crystal, space group, case, method, remark, substitution energy [eV]
Ba4N2FBr, "R-3m, no. 166", "substitutional carbon on the nitrogen site (C_N), 1-in-8 replacement", vdW-DF2, doubtful: it includes the strain energy of another functional's geometry, 3.13